First-principles data

1. CO adsorbed on Si(100)-(2×1), with one H on each dimer atom, coverage 0.85 per nm², reacted: its C on 2 Si, inserted into a surface bond, and in the surface 1 Si-Si bond opened: rev-vdW-DF2//r2SCAN+rVV10 (remark: not checked against measurements; other products may be lower) energy of reactive adsorption from the gas phase, negative for exothermic adsorption -0.33 eV
2. SF₆ on the hydroxylated (0001) surface of hexagonal La₂O₃ carrying 10.0 OH groups per nm², coverage 0.83 per nm², reacted: split into SF4 (unbound) and 2 × F (on La), 2 S-F bonds opened: rev-vdW-DF2//r2SCAN+rVV10 (remark: not checked against measurements; one of several forms of this termination; the surface is metastable, as it has a lower form; other products may be lower) energy of reactive adsorption from the gas phase, negative for exothermic adsorption -2.20 eV
3. SiHCl3 adsorbed on bare RuAl(110), coverage 1.00 per nm², reacted: split into SiCl2 (on Ru), H (on Ru) and Cl (on Al and Ru), 1 Si-H and 1 Si-Cl bonds opened: vdW-DF2 (remark: the same calculation in r2SCAN+rVV10 missed its lab check; other products may be lower) energy of reactive adsorption from the gas phase, negative for exothermic adsorption -1.95 eV
4. GaEt3 adsorbed on bare amorphous InGaZnO4, coverage 0.86 per nm², reacted: split into GaC4H10 (on O) and C2H5 (on Ga), 1 Ga-C bond opened: RPBE-D3//r2SCAN+rVV10 (remark: not checked against measurements; one small patch, and a learned potential made the glass; other products may be lower) energy of reactive adsorption from the gas phase, negative for exothermic adsorption -2.62 eV
5. SiHCl3 adsorbed on bare W(110), coverage 0.88 per nm², reacted: split into SiHCl2 (on W) and Cl (on W), 1 Si-Cl bond opened: rev-vdW-DF2 (remark: the same calculation in r2SCAN+rVV10 missed its lab check; other products may be lower) energy of reactive adsorption from the gas phase, negative for exothermic adsorption -3.41 eV
6. Si₂H₆ on clean Pt(111), coverage 0.94 per nm², reacted: split into 2 × SiH (on Pt) and 4 × H (on Pt), 4 Si-H and 1 Si-Si bonds opened: r2SCAN+rVV10 (remark: this method missed its lab check) energy of reactive adsorption from the gas phase, negative for exothermic adsorption -6.40 eV
7. CF on O-precovered Ru(0001) (quarter monolayer, hcp hollows, 2×2 periodicity), coverage 0.99 per nm², reacted: split into CO (with O from the surface, on Ru) and F (on Ru), 1 C-F bond opened: RPBE (remark: not checked against measurements; other products may be lower) energy of reactive adsorption from the gas phase, negative for exothermic adsorption -5.13 eV
8. SiH(NMe2)3 adsorbed on bare NiSi(010), in the setting Pnma, whose b is the shortest axis, coverage 0.89 per nm², reacted: split into SiC6H18N3 (on Si) and H (on Ni), 1 Si-H bond opened: rev-vdW-DF2 (remark: not checked against measurements; the thin slab distorts; the surface is metastable, as it has a lower form; other products may be lower) energy of reactive adsorption from the gas phase, negative for exothermic adsorption -1.81 eV
9. HCl adsorbed on fluorinated wurtzite ZnO(0001), with 5.6 bridging F per nm², coverage 0.92 per nm², reacted: split into Cl (on Zn) and H (on O), 1 Cl-H bond opened: HSE06-D3//r2SCAN+rVV10 (remark: not checked against measurements; the slab has an unscreened polarization field) energy of reactive adsorption from the gas phase, negative for exothermic adsorption -1.51 eV
10. tBuCOOH adsorbed on amorphous SiO2 with 2.1 OSiMe3 and 2.1 OH per nm², coverage 0.69 per nm², reacted: C6H13O2 (with CH3 from the surface, on Si): RPBE-D3//r2SCAN+rVV10 (remark: not checked against measurements; one small patch, and a learned potential made the glass; the surface is metastable, as it has a lower form; other products may be lower) energy of reactive adsorption from the gas phase, negative for exothermic adsorption -0.84 eV
11. AlEt3 adsorbed on Ir(111), with a quarter layer of O in fcc hollows (2×2), coverage 0.98 per nm², reacted: split into AlC4H10 (on Ir and O) and C2H5 (on O), 1 Al-C bond opened: rev-vdW-DF2 (remark: not checked against measurements; counts from the monomer, though the vapour can be largely dimers; other products may be lower) energy of reactive adsorption from the gas phase, negative for exothermic adsorption -3.77 eV
12. 1,3-dimethylimidazol-2-ylidene adsorbed on Co(0001), with a full layer of H in fcc hollows, coverage 1.19 per nm², reacted: C5H9N2 (with H from the surface, unbound): vdW-DF2 (remark: not checked against measurements; other products may be lower) energy of reactive adsorption from the gas phase, negative for exothermic adsorption -1.44 eV
13. hexafluorobutadiene adsorbed on AlN(0001), with NH2 on three in four of the top Al atoms and NH3 on the rest, coverage 1.00 per nm², reacted: split into C4HF5 (with H from the surface, on N) and F (unbound), 1 C-F bond opened: RPBE-D3//r2SCAN+rVV10 (remark: not checked against measurements; the slab has an unscreened polarization field; other products may be lower) energy of reactive adsorption from the gas phase, negative for exothermic adsorption -2.12 eV
14. Zr(NMe2)4 adsorbed on bare monoclinic ZrO2(-111), coverage 0.75 per nm², reacted: split into ZrC6H18N3 (on O and Zr) and C2H6N (on Zr), 1 Zr-N bond opened: RPBE-D3//r2SCAN+rVV10 (remark: not checked against measurements; other products may be lower) energy of reactive adsorption from the gas phase, negative for exothermic adsorption -3.17 eV
15. SiI4 adsorbed on amorphous Al2O3 with 7.2 OH per nm², coverage 0.90 per nm², reacted: split into SiI3 (on O) and I (unbound), 1 I-Si bond opened: RPBE-D3//r2SCAN+rVV10 (remark: not checked against measurements; one small patch, and a learned potential made the glass; the surface is metastable, as it has a lower form; other products may be lower) energy of reactive adsorption from the gas phase, negative for exothermic adsorption -1.64 eV
16. MeSO3H adsorbed on hydroxylated monoclinic HfO2(-111), with 2.3 terminal OH and 2.3 bridging OH per nm², coverage 0.76 per nm², reacted: split into CH3SO3 (on Hf) and H (on O), 1 O-H bond opened: r2SCAN+rVV10 (remark: not checked against measurements; other products may be lower) energy of reactive adsorption from the gas phase, negative for exothermic adsorption -2.64 eV